formula & system & theory & remark & result \\
\hline
chlorinated m-HfO$_2$($\bar{1}$11) (2.3 terminal Cl/nm², 6.9 bridging Cl/nm²) & MoF6 adsorbed, supercell area 1.31 nm², p$_{gas}$ = 10 Pa & transition-state theory on HSE06-D3(BJ)//r2SCAN+rVV10 & not checked against measurements; includes the strain of a crowded layer & log10 θ$_{eq}$ of the intact molecule at 250 °C, neglecting reactions -8.2 \\
clean rhodium (111) surface & MoO2Cl2 adsorbed on a full inhibitor layer of (dimethylamino)trimethylsilane (bound by SiMe3(NMe2) → SiC5H14N* + ½ H2; 2.0 per nm²), less one molecule per cell,, supercell area 0.99 nm², p$_{gas}$ = 10 Pa & transition-state theory on r2SCAN+rVV10 & not checked against measurements; r2SCAN+rVV10's magnetism here may be an artefact; with estimated vibrations & log10 θ$_{eq}$ of the intact molecule at 400 °C, neglecting reactions 0.0 \\
clean copper (111) surface & bis(ethylcyclopentadienyl)ruthenium adsorbed on a full inhibitor layer of 1-hexene (bound by BuCHCH2 → C6H11* + ½ H2; 2.7 per nm²), less one molecule per cell,, supercell area 1.48 nm², p$_{gas}$ = 10 Pa & transition-state theory on r2SCAN+rVV10 & not checked against measurements; the inhibitors move aside, over an unknown barrier; with estimated vibrations & log10 θ$_{eq}$ of the intact molecule at 250 °C, neglecting reactions -3.2 \\
bare Ru(0001) & bis(ethylcyclopentadienyl)ruthenium adsorbed on a full inhibitor layer of butyl(dimethylamino)dimethylsilane (bound by SiMe2(nBu)(NMe2) → SiC8H20N* + ½ H2; 1.9 per nm²), 1.57 nm² cell, gas at 10 Pa & transition-state theory on optB88-vdW//r2SCAN+rVV10 & not checked against measurements; with estimated vibrations & log10 θ$_{eq}$ of the intact molecule at 250 °C, neglecting reactions -4.6 \\
clean tungsten (110) surface & tetrakis(tert-butoxo)hafnium adsorbed on a full inhibitor layer of butanethiol (bound by BuSH → C4H9S* + ½ H2; 6.1 per nm²), less one molecule per cell,, supercell area 1.48 nm², p$_{gas}$ = 10 Pa & transition-state theory on optB88-vdW//r2SCAN+rVV10 & not checked against measurements; the reference layer relaxed to a lower form; with estimated vibrations & log10 θ$_{eq}$ of the intact molecule at 250 °C, neglecting reactions -5.0 \\
bare TiN(100) surface & Mo(CO)6 adsorbed on a full inhibitor layer of bis(dimethylamino)dimethylsilane (bound by SiMe2(NMe2)2 → SiC4H12N* + C2H6N*; 1.1 per nm²), supercell area 1.78 nm², p$_{gas}$ = 10 Pa & transition-state theory on r2SCAN+rVV10 & not checked against measurements; with estimated vibrations & log10 θ$_{eq}$ of the intact molecule at 250 °C, neglecting reactions -8.7 \\
amorphous Ta2O5 with 4.7 OH per nm², carrying the product of O-H* + MoCp2H2 → O-MoH(C5H5)2* + H2 & H2 adsorbed, 1.27 nm² cell, gas at 10 Pa & transition-state theory on rev-vdW-DF2//r2SCAN+rVV10 & not checked against measurements; one patch of a glass that a learned potential made; the precursor's own reaction is doubtful; the slab has a lower form & log10 θ$_{eq}$ of the intact molecule at 250 °C, neglecting reactions -8.0 \\
clean molybdenum (110) surface & AlCl3 adsorbed on a full inhibitor layer of aniline (bound by aniline → C6H6N* + ½ H2; 2.6 per nm²), supercell area 1.54 nm², p$_{gas}$ = 10 Pa & transition-state theory on rev-vdW-DF2//r2SCAN+rVV10 & not checked against measurements; with estimated vibrations & log10 θ$_{eq}$ of the intact molecule at 250 °C, neglecting reactions 0.0 \\
clean a-Al$_2$O$_3$ surface & HfCl4 adsorbed on a full inhibitor layer of aniline (bound by aniline → C6H6N* + H*; 2.7 per nm²), supercell area 1.11 nm², p$_{gas}$ = 10 Pa & transition-state theory on ωB97M-V//r2SCAN+rVV10 & not checked against measurements; one patch of a glass that a learned potential made; with estimated vibrations & log10 θ$_{eq}$ of the intact molecule at 250 °C, neglecting reactions -0.8 \\
(2×1)-reconstructed Si(100) with each dimer capped by one NH$_2$ and one H (NH$_2$ groups all on the same side of the row) & tetrakis(ethylmethylamido)hafnium adsorbed, supercell area 1.18 nm², p$_{gas}$ = 10 Pa & transition-state theory on ωB97M-V//r2SCAN+rVV10 & not checked against measurements; crowded by its periodic images & log10 θ$_{eq}$ of the intact molecule at 250 °C, neglecting reactions -7.3 \\
amorphous MoO3 with 4.1 OH per nm² (a model of molybdenum's native oxide) & bis(ethylcyclopentadienyl)ruthenium adsorbed on a full inhibitor layer of butanethiol (bound by BuSH + OH* → C4H9S* + H2O; 4.1 per nm²), less one molecule per cell,, 1.46 nm² cell, gas at 10 Pa & transition-state theory on HSE06-D3(BJ)//r2SCAN+rVV10 & not checked against measurements; one patch of a glass that a learned potential made; with estimated vibrations & log10 θ$_{eq}$ of the intact molecule at 250 °C, neglecting reactions -7.2 \\
NH$_2$/NH-terminated amorphous Si$_3$N$_4$ (4.3 NH$_2$/nm², 4.3 NH/nm²) & bis(N,N'-diisopropylacetamidinato)cobalt adsorbed, supercell area 2.33 nm², p$_{gas}$ = 10 Pa & transition-state theory on optB88-vdW//r2SCAN+rVV10 & not checked against measurements; one patch of a glass that a learned potential made; the slab has a lower form & log10 θ$_{eq}$ of the intact molecule at 250 °C, neglecting reactions -1.5 \\
methylated amorphous SiO2 (a model of SiOCH), with 2.8 Si-CH3 and 1.4 OH per nm² & HCl adsorbed on a full inhibitor layer of acetic acid (bound by AcOH + OH* → C2H3O2* + H2O; 0.7 per nm²), 1.45 nm² cell, gas at 10 Pa & transition-state theory on ωB97M-V//r2SCAN+rVV10 & r2SCAN+rVV10 missed its lab check on layers' densities and losses; one patch of a glass that a learned potential made; the slab may have a lower form & log10 θ$_{eq}$ of the intact molecule at 250 °C, neglecting reactions -7.4 \\
OH-covered wurtzite CoO(0001) (5.7 bridging OH/nm²) as a model for the native oxide on Co & tricarbonyl(trimethylenemethane)ruthenium adsorbed on a full inhibitor layer of 3-hexyne (bound by hexyne + H* → C6H11*; 2.8 per nm²), less one molecule per cell,, supercell area 1.40 nm², p$_{gas}$ = 10 Pa & transition-state theory on rev-vdW-DF2//r2SCAN+rVV10 & not checked against measurements; this method nearly closes the oxide's gap; with estimated vibrations & log10 θ$_{eq}$ of the intact molecule at 250 °C, neglecting reactions -9.9 \\
amorphous WO$_3$ with an OH density of 4.1 nm⁻², as a model of native W oxide & tetrakis(dimethylamido)hafnium adsorbed on a full inhibitor layer of butylphosphonic acid (bound by BuPO3H2 + OH* → PC4H10O3* + H2O; 1.4 per nm²), less one molecule per cell,, supercell area 1.46 nm², p$_{gas}$ = 10 Pa & transition-state theory on r2SCAN+rVV10 & not checked against measurements; one patch of a glass that a learned potential made; with estimated vibrations & log10 θ$_{eq}$ of the intact molecule at 250 °C, neglecting reactions -5.6 \\
bare CoSi2(111), ending in a Si-Co-Si trilayer & tetrakis(dimethylamido)hafnium adsorbed on a full inhibitor layer of aniline (bound by aniline → C6H6N* + H*; 3.6 per nm²), 1.10 nm² cell, gas at 10 Pa & transition-state theory on optB88-vdW//r2SCAN+rVV10 & not checked against measurements; with estimated vibrations & log10 θ$_{eq}$ of the intact molecule at 250 °C, neglecting reactions -6.4 \\